Relaxed structures from a DFT study of the reaction O-As(NMe2)2* + H2O → O-As(NMe2)(OH)* + HNMe2 (co-reactant's ligand exchange; following O-H* + As(NMe2)3 → O-As(NMe2)2* + HNMe2; the grafted As is bonded to one O of the surface) on α-cristobalite SiO2(101) with 4.9 single silanols per nm²

They can include metastable forms, forms that only their symmetry keeps from distorting, and reference structures, such as a clean host or a free molecule. Many lattices were held, and may come from another functional. Learned potentials proposed many of the starting structures, and made any amorphous part.

A slab (1 As, 4 C, 29 H, 2 N, 65 O and 32 Si atoms), relaxed in r2SCAN+rVV10 with the first 40 atoms held:
133
Lattice="12.8567 0 0 -2.0524 12.6918 0 0 0 25" pbc="T T F"
H 7.08 2.814 6
H 3.353 5.987 6
H -0.375 9.16 6
H 8.755 12.333 6
H 1.73 0.184 6.474
H 10.859 3.357 6.474
H 7.132 6.53 6.474
H 3.405 9.703 6.474
O 5.86 1.102 7.332
O 2.133 4.275 7.332
O 11.262 7.448 7.332
O 7.535 10.621 7.332
Si 6.589 2.542 7.355
Si 2.862 5.715 7.355
Si -0.866 8.888 7.355
Si 8.264 12.061 7.355
Si 2.254 0.294 7.843
O 9.266 0.518 7.774
Si 11.383 3.467 7.843
O 5.539 3.691 7.774
Si 7.656 6.64 7.843
O 1.812 6.864 7.774
Si 3.929 9.813 7.843
O 10.942 10.037 7.774
O 0 2.816 7.898
O 9.129 5.989 7.898
O 5.402 9.162 7.898
O 1.675 12.335 7.898
Si 5.232 0.017 8.345
O 2.383 1.84 8.29
Si 1.505 3.19 8.345
O 11.512 5.013 8.29
Si 10.634 6.363 8.345
O 7.785 8.186 8.29
Si 6.907 9.536 8.345
O 4.058 11.358 8.29
O 7.806 2.577 8.414
O 4.078 5.75 8.414
O 0.351 8.923 8.414
O 9.48 12.096 8.414
Si 10.774 11.235 8.842
Si 9.11 1.72 8.854
O 10.409 2.678 8.865
Si 5.379 4.891 8.86
O 6.681 5.847 8.866
Si 1.651 8.066 8.852
O 2.955 9.021 8.866
O -0.777 12.188 8.869
O 5.242 0.664 9.834
O 1.484 3.848 9.817
O 10.671 7.021 9.813
O 6.957 10.171 9.823
O 10.518 10.605 10.305
O 8.958 1.145 10.357
O 5.198 4.331 10.37
O 1.463 7.494 10.353
O 9.25 5.318 11.209
Si 10.004 6.751 11.248
O 5.51 8.486 11.223
O 1.761 11.669 11.196
Si 4.612 0.388 11.299
O 0.123 2.177 11.31
Si 0.877 3.616 11.291
Si 6.289 9.909 11.259
O 8.952 7.931 11.582
O 5.268 11.113 11.578
O 3.594 1.569 11.726
O -0.145 4.802 11.684
Si 11.051 10.797 11.815
Si 9.431 1.354 11.895
Si 5.686 4.522 11.908
Si 1.947 7.714 11.882
O -0.332 10.152 11.965
O 7.173 3.939 12.135
O 3.419 7.101 12.125
O -1.644 12.367 12.148
O 10.904 0.746 12.173
O 9.542 2.918 12.28
O 2.105 3.669 12.335
O 5.782 6.087 12.312
O 2.069 9.28 12.264
Si 1.181 10.627 12.289
O 5.785 0.354 12.414
Si 12.468 1.063 12.375
Si 8.724 4.305 12.368
O 11.158 6.807 12.374
Si 4.963 7.474 12.373
O 7.441 9.926 12.396
Si 8.752 9.045 12.742
O 8.368 0.57 12.822
Si 3.358 2.757 12.809
Si -0.383 5.963 12.801
O 10.035 10.035 12.821
Si 5.082 12.217 12.754
O 4.671 3.707 12.871
O 0.903 6.951 12.851
O 1.302 11.374 13.719
O 8.964 5.026 13.815
O 5.161 8.207 13.823
O -0.044 1.58 13.887
H 0.917 1.694 14.012
H 9.877 5.004 14.145
H 8.725 7.394 14.248
H 6.064 8.185 14.174
O 8.43 8.311 14.16
H 4.937 10.501 14.16
O 4.948 11.467 14.186
O 2.869 2.211 14.251
O -0.76 5.376 14.253
H 3.089 1.343 14.789
H -0.111 4.832 14.771
As 0.173 11.37 15.122
H 2.133 8.518 15.152
H 1.591 3.425 15.257
H 3.058 12.35 15.294
H 0.151 2.968 15.421
H 2.827 10.131 15.375
O 0.745 3.697 15.653
H -0.164 8.083 15.744
N 3.148 0.183 15.849
C 2.166 9.389 15.821
N 0.834 9.937 16.027
C 4.569 0.024 16.165
H 4.978 1.004 16.439
C -0.146 8.939 16.434
H -1.148 9.376 16.467
H 1.339 0.781 16.759
H 2.595 9.068 16.778
C 2.402 0.693 17.005
H 2.674 12.031 17.009
H 2.773 1.689 17.265
H 0.089 8.563 17.437
H 2.507 0.042 17.884

A slab (1 As, 4 C, 29 H, 2 N, 65 O and 32 Si atoms), relaxed in r2SCAN+rVV10 with the first 40 atoms held:
133
Lattice="12.8567 0 0 -2.0524 12.6918 0 0 0 25" pbc="T T F"
H 7.08 2.814 6
H 3.353 5.987 6
H -0.375 9.16 6
H 8.755 12.333 6
H 1.73 0.184 6.474
H 10.859 3.357 6.474
H 7.132 6.53 6.474
H 3.405 9.703 6.474
O 5.86 1.102 7.332
O 2.133 4.275 7.332
O 11.262 7.448 7.332
O 7.535 10.621 7.332
Si 6.589 2.542 7.355
Si 2.862 5.715 7.355
Si -0.866 8.888 7.355
Si 8.264 12.061 7.355
Si 2.254 0.294 7.843
O 9.266 0.518 7.774
Si 11.383 3.467 7.843
O 5.539 3.691 7.774
Si 7.656 6.64 7.843
O 1.812 6.864 7.774
Si 3.929 9.813 7.843
O 10.942 10.037 7.774
O 0 2.816 7.898
O 9.129 5.989 7.898
O 5.402 9.162 7.898
O 1.675 12.335 7.898
Si 5.232 0.017 8.345
O 2.383 1.84 8.29
Si 1.505 3.19 8.345
O 11.512 5.013 8.29
Si 10.634 6.363 8.345
O 7.785 8.186 8.29
Si 6.907 9.536 8.345
O 4.058 11.358 8.29
O 7.806 2.577 8.414
O 4.078 5.75 8.414
O 0.351 8.923 8.414
O 9.48 12.096 8.414
Si 5.381 4.895 8.848
Si 9.103 1.719 8.851
O 10.41 2.67 8.866
O 6.682 5.851 8.865
Si 1.65 8.065 8.859
O 2.953 9.02 8.866
Si 10.773 11.241 8.853
O -0.769 12.182 8.869
O 5.264 0.611 9.847
O 1.559 3.792 9.842
O 10.682 7.007 9.821
O 6.942 10.18 9.821
O 8.863 1.158 10.344
O 5.204 4.329 10.349
O 1.463 7.499 10.365
O 10.498 10.707 10.353
O 9.259 5.28 11.191
O 5.446 8.52 11.198
Si 4.637 0.381 11.313
O 0.152 2.071 11.251
Si 0.908 3.501 11.288
Si 10.02 6.709 11.255
Si 6.264 9.919 11.254
O 1.768 11.674 11.34
O 3.639 1.612 11.633
O -0.133 4.699 11.602
O 8.972 7.885 11.601
O 5.263 11.13 11.607
Si 9.403 1.33 11.861
Si 5.699 4.565 11.873
Si 1.917 7.684 11.911
Si 11.009 10.84 11.881
O 10.871 0.685 11.978
O -0.374 10.185 11.96
O 7.165 3.94 12.119
O 5.814 6.133 12.245
O 3.406 7.106 12.158
O 9.536 2.888 12.279
O 1.987 9.242 12.337
O 5.794 0.393 12.442
Si 12.382 1.087 12.393
O 2.059 3.537 12.431
Si 8.721 4.277 12.353
O 11.179 6.71 12.384
Si 4.955 7.495 12.358
O 7.42 9.881 12.386
Si 1.128 10.611 12.379
O -1.711 12.372 12.395
Si -0.368 5.823 12.742
Si 8.732 9.007 12.744
O 8.381 0.557 12.842
Si 3.432 2.747 12.769
O 4.64 3.814 12.828
O 0.895 6.833 12.84
O 10.003 10.003 12.837
Si 5.076 12.229 12.788
O 12.436 1.881 13.794
O 8.947 5.01 13.798
O 5.196 8.203 13.812
O 1.134 11.302 13.856
H 6.11 8.172 14.136
H 3.374 1.079 14.24
O 3.326 2.044 14.235
H -0.506 4.123 14.182
H 9.846 4.948 14.153
O -0.701 5.073 14.152
H 8.65 7.334 14.222
O 8.39 8.264 14.156
H 4.984 10.53 14.222
O 4.886 11.491 14.218
H 0.125 1.6 14.588
H 2.687 8.081 15.09
H 2.852 9.841 15.146
As 0.029 10.671 15.167
H 1.803 2.124 15.498
H 0.47 7.076 15.494
N 0.918 9.124 15.499
H 2.551 12.289 15.502
C 2.355 8.988 15.611
H -0.913 8.143 15.787
O 1.117 1.539 15.856
H 1.635 0.704 16.003
C 0.152 7.997 15.994
N 0.654 11.973 16.382
C 2.082 12.272 16.486
H 2.683 8.915 16.659
H 4.264 0.566 16.95
H 0.273 7.856 17.078
H 2.612 11.533 17.103
H -0.995 11.47 17.598
C 0.068 11.712 17.698
H 0.569 10.884 18.222
H 0.146 12.61 18.32

A slab (1 As, 4 C, 29 H, 2 N, 65 O and 32 Si atoms), relaxed in r2SCAN+rVV10 with the first 40 atoms held:
133
Lattice="12.8567 0 0 -2.0524 12.6918 0 0 0 25" pbc="T T F"
H 7.08 2.814 6
H 3.353 5.987 6
H -0.375 9.16 6
H 8.755 12.333 6
H 1.73 0.184 6.474
H 10.859 3.357 6.474
H 7.132 6.53 6.474
H 3.405 9.703 6.474
O 5.86 1.102 7.332
O 2.133 4.275 7.332
O 11.262 7.448 7.332
O 7.535 10.621 7.332
Si 6.589 2.542 7.355
Si 2.862 5.715 7.355
Si -0.866 8.888 7.355
Si 8.264 12.061 7.355
Si 2.254 0.294 7.843
O 9.266 0.518 7.774
Si 11.383 3.467 7.843
O 5.539 3.691 7.774
Si 7.656 6.64 7.843
O 1.812 6.864 7.774
Si 3.929 9.813 7.843
O 10.942 10.037 7.774
O 0 2.816 7.898
O 9.129 5.989 7.898
O 5.402 9.162 7.898
O 1.675 12.335 7.898
Si 5.232 0.017 8.345
O 2.383 1.84 8.29
Si 1.505 3.19 8.345
O 11.512 5.013 8.29
Si 10.634 6.363 8.345
O 7.785 8.186 8.29
Si 6.907 9.536 8.345
O 4.058 11.358 8.29
O 7.806 2.577 8.414
O 4.078 5.75 8.414
O 0.351 8.923 8.414
O 9.48 12.096 8.414
Si 9.102 1.718 8.849
Si 10.774 11.237 8.848
O 10.411 2.668 8.868
Si 5.382 4.893 8.853
O 6.683 5.85 8.866
Si 1.652 8.066 8.852
O 2.955 9.021 8.867
O -0.775 12.189 8.87
O 5.249 0.666 9.834
O 1.5 3.784 9.847
O 10.692 7.019 9.815
O 6.968 10.175 9.821
O 8.861 1.144 10.335
O 10.528 10.64 10.328
O 5.215 4.327 10.359
O 1.474 7.486 10.353
O 9.365 5.245 11.2
O 5.551 8.452 11.198
O 1.803 11.651 11.196
Si 4.65 0.37 11.306
Si 0.945 3.564 11.346
Si 10.058 6.706 11.257
Si 6.319 9.879 11.259
O 0.195 2.138 11.468
O 8.971 7.847 11.614
O 5.282 11.058 11.612
O -0.072 4.767 11.709
Si 9.438 1.282 11.841
O 3.633 1.54 11.768
Si 11.067 10.789 11.843
O 10.905 0.619 11.906
Si 5.759 4.514 11.876
Si 1.985 7.699 11.875
O -0.307 10.149 11.946
O 7.246 3.92 12.063
O 3.459 7.08 12.098
O 9.596 2.834 12.276
Si 8.799 4.234 12.343
O 5.846 6.073 12.297
O 2.098 9.263 12.262
Si 1.207 10.61 12.281
O -1.652 12.334 12.286
O 5.832 0.335 12.409
Si 12.388 1.007 12.429
O 2.185 3.648 12.379
O 11.219 6.779 12.379
Si 5.005 7.448 12.352
O 7.48 9.88 12.386
Si 8.78 8.99 12.748
O 8.421 0.503 12.824
Si 3.46 2.75 12.832
Si -0.322 5.938 12.803
O 10.075 9.959 12.821
Si 5.111 12.18 12.771
O 4.768 3.7 12.852
O 0.956 6.933 12.861
O 1.316 11.348 13.717
O 9.011 4.951 13.797
O 5.191 8.18 13.805
O 12.303 1.456 13.97
H 9.917 4.917 14.143
H 6.096 8.17 14.154
O 8.444 8.274 14.175
H 4.93 10.486 14.19
O 4.948 11.452 14.213
O 3.131 2.272 14.341
O -0.684 5.333 14.261
H 8.722 7.353 14.26
H -0.027 2.167 14.38
H -0.056 4.69 14.652
H 3.136 1.338 14.776
H 1.811 3.053 14.965
H 2.133 8.513 15.115
As 0.131 11.324 15.072
O 0.914 3.373 15.266
H 3.007 12.306 15.369
H 2.796 10.118 15.451
H -0.178 8.025 15.56
N 3.073 0.125 15.849
C 2.118 9.352 15.825
N 0.772 9.881 15.986
H 0.887 3.249 16.219
C 2.429 12.664 16.22
C -0.214 8.851 16.286
H -1.223 9.273 16.276
H 4.874 0.954 16.508
H 1.23 0.708 16.686
H 2.498 8.989 16.789
C 2.284 0.629 16.974
H 2.557 11.978 17.068
H 2.652 1.623 17.253
H -0.034 8.434 17.284
H 0.305 12.675 17.86

A slab (1 As, 4 C, 27 H, 2 N, 64 O and 32 Si atoms), relaxed in r2SCAN+rVV10 with the first 40 atoms held:
130
Lattice="12.8567 0 0 -2.0524 12.6918 0 0 0 25" pbc="T T F"
H 7.08 2.814 6
H 3.353 5.987 6
H -0.375 9.16 6
H 8.755 12.333 6
H 1.73 0.184 6.474
H 10.859 3.357 6.474
H 7.132 6.53 6.474
H 3.405 9.703 6.474
O 5.86 1.102 7.332
O 2.133 4.275 7.332
O 11.262 7.448 7.332
O 7.535 10.621 7.332
Si 6.589 2.542 7.355
Si 2.862 5.715 7.355
Si -0.866 8.888 7.355
Si 8.264 12.061 7.355
Si 2.254 0.294 7.843
O 9.266 0.518 7.774
Si 11.383 3.467 7.843
O 5.539 3.691 7.774
Si 7.656 6.64 7.843
O 1.812 6.864 7.774
Si 3.929 9.813 7.843
O 10.942 10.037 7.774
O 0 2.816 7.898
O 9.129 5.989 7.898
O 5.402 9.162 7.898
O 1.675 12.335 7.898
Si 5.232 0.017 8.345
O 2.383 1.84 8.29
Si 1.505 3.19 8.345
O 11.512 5.013 8.29
Si 10.634 6.363 8.345
O 7.785 8.186 8.29
Si 6.907 9.536 8.345
O 4.058 11.358 8.29
O 7.806 2.577 8.414
O 4.078 5.75 8.414
O 0.351 8.923 8.414
O 9.48 12.096 8.414
Si 10.775 11.239 8.848
Si 9.109 1.721 8.854
O 10.409 2.679 8.865
Si 5.376 4.891 8.86
O 6.681 5.845 8.866
Si 1.65 8.065 8.853
O 2.955 9.019 8.867
O -0.773 12.187 8.869
O 5.24 0.65 9.838
O 1.523 3.855 9.807
O 10.673 7.006 9.822
O 6.952 10.161 9.827
O 10.518 10.663 10.335
O 8.949 1.154 10.359
O 5.178 4.33 10.366
O 1.45 7.494 10.354
O 0.146 2.128 11.225
O 9.21 5.32 11.204
O 5.488 8.481 11.228
O 1.776 11.647 11.224
Si 4.612 0.377 11.305
Si 0.885 3.573 11.254
Si 9.993 6.737 11.253
Si 6.276 9.9 11.261
O -0.171 4.746 11.608
O 8.966 7.935 11.59
O 5.262 11.111 11.578
O 3.589 1.56 11.711
Si 9.424 1.365 11.896
Si 5.651 4.513 11.908
Si 1.917 7.689 11.892
Si 11.034 10.836 11.856
O -0.353 10.183 11.993
O 7.138 3.924 12.126
O 3.395 7.092 12.132
O 10.905 0.779 12.16
O 9.518 2.93 12.289
O 2.071 3.636 12.339
O 5.758 6.078 12.314
O 2.016 9.247 12.307
Si 1.169 10.623 12.322
O -1.665 12.391 12.269
O 5.787 0.357 12.418
Si 12.466 1.113 12.38
Si 8.681 4.306 12.361
O 11.144 6.747 12.392
Si 4.94 7.467 12.376
O 7.425 9.91 12.401
Si -0.393 5.878 12.745
O 8.373 0.566 12.822
Si 3.334 2.729 12.814
O 0.875 6.88 12.836
Si 8.745 9.044 12.751
O 10.014 10.046 12.837
Si 5.083 12.217 12.754
O 4.635 3.701 12.868
O 1.306 11.368 13.75
O -0.11 1.808 13.83
O 8.901 5.039 13.808
O 5.137 8.198 13.828
H 0.833 1.898 14.068
O 2.845 2.161 14.236
H 9.803 4.984 14.156
O -0.735 5.167 14.173
H 8.678 7.362 14.219
H 6.04 8.18 14.178
O 8.431 8.295 14.164
H 4.928 10.498 14.158
O 4.959 11.464 14.186
H -0.387 4.276 14.309
H 3.11 1.333 14.772
H 2.092 8.43 15.197
As 0.183 11.371 15.16
H 2.797 10.045 15.349
H 3.087 12.269 15.326
H -0.217 8.048 15.802
C 2.134 9.328 15.83
N 3.195 0.14 15.903
N 0.809 9.892 16.016
C 2.561 12.644 16.202
H 5.047 0.921 16.473
C -0.184 8.928 16.461
H -1.179 9.382 16.477
H 1.412 0.788 16.824
H 2.57 9.042 16.796
H 2.716 11.954 17.044
C 2.474 0.671 17.062
H 2.877 1.657 17.312
H 0.043 8.582 17.477
H 2.568 0.024 17.946

A slab (1 As, 4 C, 27 H, 2 N, 64 O and 32 Si atoms), relaxed in r2SCAN+rVV10 with the first 40 atoms held:
130
Lattice="12.8567 0 0 -2.0524 12.6918 0 0 0 25" pbc="T T F"
H 7.08 2.814 6
H 3.353 5.987 6
H -0.375 9.16 6
H 8.755 12.333 6
H 1.73 0.184 6.474
H 10.859 3.357 6.474
H 7.132 6.53 6.474
H 3.405 9.703 6.474
O 5.86 1.102 7.332
O 2.133 4.275 7.332
O 11.262 7.448 7.332
O 7.535 10.621 7.332
Si 6.589 2.542 7.355
Si 2.862 5.715 7.355
Si -0.866 8.888 7.355
Si 8.264 12.061 7.355
Si 2.254 0.294 7.843
O 9.266 0.518 7.774
Si 11.383 3.467 7.843
O 5.539 3.691 7.774
Si 7.656 6.64 7.843
O 1.812 6.864 7.774
Si 3.929 9.813 7.843
O 10.942 10.037 7.774
O 0 2.816 7.898
O 9.129 5.989 7.898
O 5.402 9.162 7.898
O 1.675 12.335 7.898
Si 5.232 0.017 8.345
O 2.383 1.84 8.29
Si 1.505 3.19 8.345
O 11.512 5.013 8.29
Si 10.634 6.363 8.345
O 7.785 8.186 8.29
Si 6.907 9.536 8.345
O 4.058 11.358 8.29
O 7.806 2.577 8.414
O 4.078 5.75 8.414
O 0.351 8.923 8.414
O 9.48 12.096 8.414
Si 9.103 1.72 8.848
Si 10.774 11.237 8.847
O 10.411 2.669 8.868
Si 5.381 4.894 8.852
O 6.683 5.851 8.865
Si 1.651 8.066 8.853
O 2.955 9.02 8.867
O -0.775 12.188 8.871
O 5.234 0.647 9.842
O 1.539 3.794 9.841
O 10.69 7.007 9.822
O 6.966 10.174 9.822
O 8.87 1.147 10.338
O 10.517 10.65 10.33
O 5.209 4.329 10.352
O 1.459 7.486 10.352
O 9.32 5.25 11.197
O 5.513 8.471 11.191
O 1.78 11.651 11.241
Si 4.628 0.374 11.32
O 0.155 2.119 11.329
Si 0.945 3.537 11.318
Si 10.044 6.697 11.259
Si 6.301 9.885 11.255
O 8.977 7.854 11.616
O 5.28 11.079 11.601
O -0.09 4.736 11.653
O 3.624 1.557 11.763
Si 11.048 10.789 11.847
Si 9.411 1.301 11.853
Si 5.72 4.529 11.878
Si 1.961 7.686 11.879
O 10.882 0.642 11.968
O -0.332 10.148 11.957
O 7.202 3.92 12.084
O 3.438 7.074 12.095
O 9.563 2.852 12.288
Si 8.752 4.248 12.347
O 5.839 6.095 12.277
Si 4.981 7.457 12.344
O 2.062 9.245 12.283
Si 1.182 10.601 12.317
O -1.678 12.339 12.299
O 5.816 0.336 12.417
Si 12.4 1.034 12.353
O 2.112 3.573 12.423
O 11.201 6.735 12.391
O 7.458 9.868 12.388
O 8.4 0.517 12.834
O 4.696 3.757 12.838
Si -0.33 5.885 12.765
O 0.931 6.894 12.849
Si 8.764 8.989 12.752
O 10.045 9.978 12.829
Si 5.094 12.184 12.774
Si 3.437 2.735 12.878
O 12.514 1.716 13.833
O 8.971 4.975 13.798
O 5.159 8.192 13.797
O 1.273 11.305 13.767
H 9.877 4.941 14.137
O -0.679 5.207 14.209
H 6.055 8.17 14.162
O 8.444 8.271 14.18
H 4.891 10.479 14.18
O 4.956 11.442 14.21
H 8.692 7.339 14.25
O 3.27 2.246 14.384
H -0.218 4.387 14.42
H 12.259 1.166 14.579
H 3.122 1.336 14.763
As 0.075 11.298 15.121
H 2.006 8.409 15.192
H 2.954 12.21 15.382
H -0.328 7.978 15.467
H 2.676 10.008 15.539
N 3.039 0.037 15.918
C 1.976 9.254 15.895
N 0.633 9.799 16
C -0.387 8.783 16.215
H -1.386 9.225 16.166
C 2.404 12.585 16.244
H 4.856 0.882 16.494
H 1.225 0.664 16.788
H 2.32 8.894 16.873
C 2.286 0.587 17.043
H 2.563 11.919 17.104
H -0.268 8.33 17.206
H 2.655 1.594 17.259
H 0.33 12.669 17.953

A slab (1 As, 2 C, 22 H, 1 N, 65 O and 32 Si atoms), relaxed in r2SCAN+rVV10 with the first 40 atoms held:
123
Lattice="12.8567 0 0 -2.0524 12.6918 0 0 0 25" pbc="T T F"
H 7.08 2.814 6
H 3.353 5.987 6
H -0.375 9.16 6
H 8.755 12.333 6
H 1.73 0.184 6.474
H 10.859 3.357 6.474
H 7.132 6.53 6.474
H 3.405 9.703 6.474
O 5.86 1.102 7.332
O 2.133 4.275 7.332
O 11.262 7.448 7.332
O 7.535 10.621 7.332
Si 6.589 2.542 7.355
Si 2.862 5.715 7.355
Si -0.866 8.888 7.355
Si 8.264 12.061 7.355
Si 2.254 0.294 7.843
O 9.266 0.518 7.774
Si 11.383 3.467 7.843
O 5.539 3.691 7.774
Si 7.656 6.64 7.843
O 1.812 6.864 7.774
Si 3.929 9.813 7.843
O 10.942 10.037 7.774
O 0 2.816 7.898
O 9.129 5.989 7.898
O 5.402 9.162 7.898
O 1.675 12.335 7.898
Si 5.232 0.017 8.345
O 2.383 1.84 8.29
Si 1.505 3.19 8.345
O 11.512 5.013 8.29
Si 10.634 6.363 8.345
O 7.785 8.186 8.29
Si 6.907 9.536 8.345
O 4.058 11.358 8.29
O 7.806 2.577 8.414
O 4.078 5.75 8.414
O 0.351 8.923 8.414
O 9.48 12.096 8.414
Si 10.775 11.238 8.85
Si 9.109 1.72 8.853
O 10.409 2.678 8.865
Si 5.379 4.891 8.851
O 6.68 5.849 8.865
Si 1.652 8.065 8.853
O 2.953 9.023 8.867
O -0.773 12.187 8.868
O 5.234 0.643 9.834
O 1.54 3.833 9.823
O 10.678 7.014 9.818
O 6.904 10.184 9.826
O 5.195 4.297 10.342
O 10.527 10.661 10.338
O 8.944 1.152 10.357
O 1.471 7.482 10.35
O 0.142 2.126 11.238
O 9.225 5.329 11.2
Si 4.601 0.416 11.3
Si 0.89 3.564 11.269
Si 10.005 6.747 11.253
O 5.477 8.525 11.263
Si 6.266 9.939 11.286
O 1.76 11.691 11.311
O -0.153 4.753 11.607
O 8.978 7.943 11.591
O 3.593 1.626 11.654
O 5.255 11.137 11.673
Si 9.441 1.369 11.886
Si 5.692 4.521 11.868
Si 1.948 7.681 11.885
Si 11.058 10.827 11.857
O -0.33 10.172 11.978
O 10.912 0.754 12.134
O 7.167 3.908 12.107
O 3.42 7.077 12.143
O 5.816 6.091 12.212
O 9.561 2.937 12.263
O 2.048 9.247 12.281
O -1.644 12.382 12.268
O 5.789 0.444 12.396
Si 12.468 1.092 12.378
O 2.046 3.613 12.397
Si 8.708 4.303 12.351
O 11.162 6.756 12.385
Si 4.971 7.456 12.378
O 7.455 9.946 12.382
Si 1.178 10.605 12.362
Si -0.376 5.888 12.742
Si 8.755 9.06 12.745
O 8.389 0.603 12.838
Si 3.372 2.768 12.79
O 4.652 3.758 12.841
O 0.896 6.887 12.831
O 10.04 10.04 12.841
Si 5.068 12.297 12.792
O -0.142 1.774 13.839
O 8.919 5.022 13.803
O 1.238 11.252 13.835
O 5.183 8.076 13.866
H 6.1 8.214 14.146
H 0.772 1.755 14.16
O 3.022 2.129 14.235
H 9.819 4.971 14.158
O -0.721 5.181 14.17
H 8.683 7.401 14.245
O 8.403 8.321 14.154
H -0.35 4.305 14.328
O 4.872 11.722 14.293
H 4.258 10.97 14.502
H 3.67 1.541 14.677
H 1.774 8.763 14.728
H 5.483 0.045 15.041
H 3.312 8.181 15.367
O 4.624 0.246 15.473
C 2.476 8.857 15.558
N 2.99 10.233 15.645
As 1.561 11.466 15.565
H 1.97 8.545 16.483
H 4.648 9.722 16.81
C 3.787 10.394 16.871
H 4.159 11.416 16.953
H 3.223 10.139 17.781

A slab (1 As, 2 C, 22 H, 1 N, 65 O and 32 Si atoms), relaxed in r2SCAN+rVV10 with the first 40 atoms held:
123
Lattice="12.8567 0 0 -2.0524 12.6918 0 0 0 25" pbc="T T F"
H 7.08 2.814 6
H 3.353 5.987 6
H -0.375 9.16 6
H 8.755 12.333 6
H 1.73 0.184 6.474
H 10.859 3.357 6.474
H 7.132 6.53 6.474
H 3.405 9.703 6.474
O 5.86 1.102 7.332
O 2.133 4.275 7.332
O 11.262 7.448 7.332
O 7.535 10.621 7.332
Si 6.589 2.542 7.355
Si 2.862 5.715 7.355
Si -0.866 8.888 7.355
Si 8.264 12.061 7.355
Si 2.254 0.294 7.843
O 9.266 0.518 7.774
Si 11.383 3.467 7.843
O 5.539 3.691 7.774
Si 7.656 6.64 7.843
O 1.812 6.864 7.774
Si 3.929 9.813 7.843
O 10.942 10.037 7.774
O 0 2.816 7.898
O 9.129 5.989 7.898
O 5.402 9.162 7.898
O 1.675 12.335 7.898
Si 5.232 0.017 8.345
O 2.383 1.84 8.29
Si 1.505 3.19 8.345
O 11.512 5.013 8.29
Si 10.634 6.363 8.345
O 7.785 8.186 8.29
Si 6.907 9.536 8.345
O 4.058 11.358 8.29
O 7.806 2.577 8.414
O 4.078 5.75 8.414
O 0.351 8.923 8.414
O 9.48 12.096 8.414
Si 10.774 11.238 8.849
Si 9.107 1.719 8.854
O 10.409 2.675 8.865
Si 5.379 4.893 8.853
O 6.681 5.849 8.865
Si 1.651 8.065 8.853
O 2.955 9.019 8.867
O -0.774 12.187 8.869
O 5.249 0.663 9.825
O 1.537 3.815 9.832
O 10.679 7.006 9.821
O 6.921 10.177 9.827
O 1.46 7.482 10.35
O 10.515 10.662 10.335
O 8.931 1.15 10.357
O 5.19 4.323 10.353
O 0.127 2.099 11.239
O 9.247 5.293 11.199
O 5.504 8.476 11.231
O 1.784 11.634 11.178
Si 4.597 0.374 11.274
Si 0.89 3.53 11.278
Si 10.013 6.72 11.255
Si 6.279 9.9 11.277
O -0.147 4.722 11.623
O 8.972 7.903 11.599
O 3.572 1.561 11.664
O 5.252 11.082 11.666
Si 9.418 1.343 11.891
Si 5.682 4.512 11.885
Si 1.936 7.678 11.886
Si 11.051 10.812 11.852
O -0.332 10.168 11.958
O 10.89 0.726 12.129
O 7.163 3.912 12.104
O 3.416 7.081 12.124
O 9.537 2.905 12.294
O 5.789 6.072 12.294
O 2.033 9.237 12.291
Si 1.185 10.616 12.297
O -1.663 12.362 12.289
O 5.774 0.397 12.385
Si 12.444 1.071 12.381
O 2.045 3.555 12.408
Si 8.707 4.286 12.356
O 11.171 6.734 12.386
Si 4.961 7.455 12.375
O 7.455 9.909 12.389
Si -0.371 5.864 12.75
Si 8.759 9.024 12.75
O 8.363 0.559 12.83
Si 3.374 2.711 12.796
O 4.653 3.703 12.83
O 0.901 6.862 12.83
O 10.044 10.006 12.835
Si 5.045 12.247 12.774
O 1.348 11.379 13.691
O -0.183 1.761 13.841
O 8.916 5.022 13.801
O 5.164 8.168 13.831
H 0.717 1.713 14.195
H 9.81 4.958 14.168
O -0.72 5.168 14.182
H 8.687 7.365 14.245
H 6.07 8.154 14.175
O 8.419 8.29 14.164
O 3.042 2.089 14.253
H -0.355 4.289 14.343
H 4.84 10.639 14.306
O 4.789 11.601 14.25
H 3.675 1.515 14.725
H 0.477 8.526 15.037
H 2.943 9.24 15.053
H 3.049 12.333 15.243
As 0.835 11.666 15.409
O 4.32 0.008 15.699
C 0.364 9.045 16.001
H -0.649 9.458 16.053
C 2.72 9.628 16.059
N 1.353 10.104 16.185
H 3.421 10.427 16.305
H 0.466 8.303 16.799
H 2.881 8.814 16.774
